Calculations on extra H atom at an interstitial site near the amorphous HfO2/amorphous Al2O3 interface (1.4 Å inside a-Al2O3 from interface 2, coordinated by 1 O (q = +1) or 2 Hf (q = -1), EF = EV of a-HfO2, H2 molecule reference) with HISS (remark: one site in one model; not converged with the cell's size; its depth differs with its charge; not checked against measurements) yield a defect formation energy E_f for q = -1 of 4.26 eV. Calculations on the adsorbed Ta(NH)Cl5 species on the N-terminated (10-11) facet of ε-phase TaN with rev-vdW-DF2 (remark: this method missed its lab check) yield a formation energy w.r.t. Ta(s) + HCl(g) + NH3(g) + H2(g) of -8.54 eV. Calculations on F interstitial defect in amorphous InGaZnO4, cooling rate = 3 K/ps (at a site where it rests at charge -1 as a fluoride ion, with F bonded to Zn at 2.09 Å, Ga at 2.13 Å, In at 2.32 Å, Fermi level at the conduction band minimum, against ½F2) with DFT (r2SCAN) (remark: a learned potential made the glass; not checked against measurements; one site in one model) yield an E^f (q = -1) of -3.03 eV. Calculations on CH3NC on Rh(111) with optB88-vdW//rev-vdW-DF2 (remark: the same calculation in rev-vdW-DF2 missed its lab check) yield an E_f [CH4(g)/NH3(g)/H2(g) reference] of 2.09 eV. With HISS, we obtain for interstitial F in amorphous In-Ga-Zn oxide (In:Ga:Zn = 2:1:3) (at a site where it rests at charge -1 as a fluoride ion, with F bonded to Zn at 2.00 Å, Zn at 2.23 Å, Fermi level at the conduction band minimum, against ½F2) (remark: a learned potential made the glass; not checked against measurements; one site in one model) an E^f (q = -1) of -3.58 eV. Calculations on CH3CCHCCH2 on the Al-terminated CuAl2(001) slab (θ phase, initial O adatom density 10.9 per nm²) (in-plane cell area 1.46 nm²) with optB88-vdW//rev-vdW-DF2 (remark: the same calculation in rev-vdW-DF2 missed its lab check on clean surfaces; the surface itself rearranges; the layer rearranges into a higher form than its reference, and a lower one may exist; the layer has a lower arrangement that the search missed; may include a further rebuilding of the surface) yield a ΔE_form (ref. CH4(g) and H2(g)) of 4.36 eV and a change in E_ads with respect to the pristine surface (positive = less strongly bound) of 0.08 eV. Calculations on interstitial H near the Si3N4/Si(001) interface (1.0 Å into the Si from interface 1, bonded to 1 N at charge +1, bonded to 1 Si at charge -1, Fermi level at the VBM of Si, against H2 molecules) with DFT (r2SCAN) (remark: one site in one model; not checked against measurements) yield a defect formation energy E_f for q = +1 of 0.04 eV, a defect formation energy E_f for q = 0 of 0.81 eV and a defect formation energy E_f for q = -1 of 1.06 eV. With rev-vdW-DF2, we obtain for a cyclo[CH(SiH)CHCHCHCH] adsorbate on IrSi(011) with Si termination (axes b < a < c) (remark: this method missed its lab check) an E_f [SiH4(g)/CH4(g)/H2(g) reference] of 3.55 eV. With HSE06 (relaxed in HSE06), we obtain for an interstitial O2 molecule in amorphous Ga-Zn oxide (Ga:Zn = 2:1) (at a site beside a void where it rests at charge 0 as a triplet O2 molecule, with O bonded to Zn at 2.44 Å, and O bonded to no metal, Fermi level at the conduction band minimum, against O2 gas) (remark: a learned potential made the glass; not checked against measurements, and a related check on crystals missed; without dispersion; one site in one model) an E^f (q = 0) of 0.70 eV, an E^f (q = -1) of -0.24 eV and an E^f (q = -2) of -0.96 eV. Calculations on the N_O defect in a-In-Ga-Zn-O with a cation ratio of In:Ga:Zn = 4:2:3 (Fermi level at the conduction band edge, reference states ½N2 and ½O2, oxygen site with original nearest neighbors Zn (2.08 Å) and In (2.11, 2.18, 2.21 Å)) with HISS (remark: a learned potential made the glass; not checked against measurements, and a related check on crystals missed; one site in one model) yield an E^f (q = +1) of 6.51 eV and an E^f (q = -1) of 4.17 eV. With HSE06 (relaxed in HSE06), we obtain for oxygen interstitial defect in amorphous In-Ga-Zn oxide of metal composition In:Ga:Zn = 1:3:6 (at a site where it rests at charge 0 as a peroxide ion, with O bonded to Ga at 1.94 Å, Ga at 1.97 Å, Zn at 2.35 Å, and O bonded to Zn at 2.06 Å, Zn at 2.32 Å, Zn at 2.49 Å, Fermi level at the conduction band minimum, against ½O2) (remark: a learned potential made the glass; not checked against measurements, and a related check on crystals missed; one site in one model; a lower form of another sort isn't counted) an E^f (q = -1) of 0.13 eV. Calculations on SiBr2I on Si-terminated Mo3Si(110) with r2SCAN+rVV10//rev-vdW-DF2 (remark: the same calculation in rev-vdW-DF2 missed its lab check) yield a formation energy with HBr(g), SiH4(g), HI(g) and H2(g) as reference species of -4.18 eV. With hybrid DFT (HSE06), we obtain for V_O defect in the interface region of a-SiO2 on a-InGaZnO4 (interface 1, depth 4.1 Å into a-SiO2, first shell of 2 Si, Fermi energy at the a-InGaZnO4 VBM, molecular O2 as reference) (remark: one site in one model; not checked against measurements) a defect formation energy E_f for q = 0 of 5.55 eV. With RPBE//rev-vdW-DF2, we obtain for atomic Si adsorbed on Si/Ti-terminated Ti5Si3(0001) (remark: the same calculation in rev-vdW-DF2 missed its lab check; the program warned about an electronic state) a ΔE_form (ref. SiH4(g) and H2(g)) of -0.10 eV. With rev-vdW-DF2, we obtain for Al(CH3CH(CH2)CH3)(ads) on CoAl(110) terminated by a mixed Al/Co layer (remark: this method missed its lab check) a formation energy relative to Al(s), CH4(g) and H2(g) of 0.87 eV. With RPBE on r2SCAN geometries, we obtain for a neutral Si vacancy (V_Si) in CoSi2 (space group Fm-3m) (remark: not checked against measurements) a formation energy referenced to bulk Si of 2.00 eV. With optB88-vdW//rev-vdW-DF2, we obtain for cyclo[C(CHCH3)CCHCHCH]/NiSi2(111) adsorption system (Si-terminated surface) (remark: the same calculation in rev-vdW-DF2 missed its lab check) a ΔE_form (ref. CH4(g) and H2(g)) of 6.85 eV. Calculations on W(C2H5)Cl5 on W(110) with r2SCAN+rVV10//rev-vdW-DF2 (remark: the same calculation in rev-vdW-DF2 missed its lab check; some starts fell apart, so it may be short-lived) yield a formation energy w.r.t. W(s) + CH4(g) + HCl(g) + H2(g) of -2.83 eV. With rev-vdW-DF2, we obtain for CCCC adsorbed on Si-terminated t-MoSi2(112) (remark: this method missed its lab check) a ΔE_form (ref. CH4(g) and H2(g)) of 7.04 eV. With optB88-vdW//rev-vdW-DF2, we obtain for CCCO adsorbed on Ru(10-15) (remark: the same calculation in rev-vdW-DF2 missed its lab check) an E_f [CH4(g)/H2O(g)/H2(g) reference] of 3.57 eV. With RPBE//rev-vdW-DF2, we obtain for Ni(EtCp) adsorbed on Al/Ni-terminated NiAl(110) (remark: the same calculation in rev-vdW-DF2 missed its lab check) a formation energy relative to Ni(s), CH4(g) and H2(g) of 7.75 eV. Calculations on extra H atom at an interstitial site near the amorphous ZrO2/amorphous SiO2 interface (4.6 Å inside a-ZrO2 from interface 1, coordinated by 1 O (q = +1) or 3 Zr (q = -1), EF = EV of a-ZrO2, H2 molecule reference) with HISS (remark: one site in one model; its depth differs with its charge; not checked against measurements) yield a defect formation energy E_f for q = -1 of 4.89 eV. Calculations on atomic oxygen adsorbed on iridium (111) with fluorine preadsorbed at 13.6 atoms/nm² (in-plane cell area 1.03 nm²) with r2SCAN+rVV10//rev-vdW-DF2 (remark: the same calculation in rev-vdW-DF2 missed its lab check on clean surfaces) yield a ΔE_form (ref. H2O(g) and H2(g)) of 1.48 eV and a change in E_ads with respect to the pristine surface (positive = less strongly bound) of 1.05 eV. Calculations on CH3C(O)CC(CH3)O on Mo(110) with optB88-vdW//rev-vdW-DF2 (remark: the same calculation in rev-vdW-DF2 missed its lab check) yield an E_f [CH4(g)/H2O(g)/H2(g) reference] of 2.29 eV. Calculations on a N2 molecule at an interstitial site in amorphous InGaZnO with an In:Ga:Zn ratio of 1:4:1 (EF at the conduction band minimum, N2 gas reservoir, average for sites adjoining voids) with hybrid DFT (HSE06) (remark: a learned potential made the glass; not checked against measurements; without dispersion) yield an E^f (q = 0) of 1.45 eV. Calculations on an H at an O vacancy site in amorphous In Zn oxide with In and Zn in the atomic ratio 5:1 (average over sites, Fermi energy at the conduction band bottom, with respect to ½O2 and ½H2) with DD-PBE0 (remark: a learned potential made the glass; not checked against measurements) yield an E^f (q = +1) of 2.70 eV. Calculations on HCO on Co(0001) with RPBE//rev-vdW-DF2 (remark: the same calculation in rev-vdW-DF2 missed its lab check) yield an E_f [CH4(g)/H2O(g)/H2(g) reference] of 2.28 eV. Calculations on the N_O defect in a-In-Ga-Zn-O with a cation ratio of In:Ga:Zn = 3:1:1 (average over sites, Fermi energy at the conduction band bottom, with respect to ½N2 and ½O2) with DD-PBE0 (remark: a learned potential made the glass; not checked against measurements, and a related check on crystals missed) yield an E^f (q = +1) of 5.53 eV and an E^f (q = -1) of 3.84 eV. Calculations on nitrogen substituting for oxygen in amorphous indium gallium oxide with In:Ga = 2:1 (n-type limit (EF at the CBM), ½N2 and ½O2 reservoirs, O site with pre-defect bonds to In of 2.14, 2.16, 2.20 and 2.38 Å) with HISS (remark: a learned potential made the glass; not checked against measurements, and a related check on crystals missed; one site in one model) yield an E^f (q = +1) of 5.54 eV and an E^f (q = -1) of 3.51 eV. Calculations on O interstitial in amorphous In-Ga-O (In:Ga = 1:1) (at a site where it rests at charge 0 as a peroxide ion, with O bonded to Ga at 1.92 Å, In at 2.27 Å, and O bonded to Ga at 1.91 Å, Ga at 2.05 Å, Fermi level at the conduction band minimum, against ½O2) with HISS (remark: a learned potential made the glass; not checked against measurements, and a related check on crystals missed; a single hole may be bound too weakly; one site in one model) yield an E^f (q = -1) of 0.14 eV. Calculations on an O2 molecule at an interstitial site in amorphous InGaZnO with an In:Ga:Zn ratio of 10:1:1 (relative to gas-phase O2 with the Fermi level at the bottom of the conduction band, in the configuration beside a void that for defect charge 0 is triplet O2, one oxygen atom bonded to zinc at 2.49 Å and the other to no metal) with DD-PBE0 (remark: a learned potential made the glass; not checked against measurements, and a related check on crystals missed; without dispersion; one site in one model) yield an E^f (q = 0) of 1.03 eV. With HISS, we obtain for extra H atom at an interstitial site near the amorphous HfO2/amorphous SiO2 interface (5.5 Å inside a-HfO2 from interface 2, coordinated by 1 O (q = +2) or 3 Hf (q = -1), EF = EV of a-HfO2, H2 molecule reference) (remark: one site in one model; not checked against measurements) a defect formation energy E_f for q = +1 of -4.20 eV and a defect formation energy E_f for q = -1 of 5.02 eV.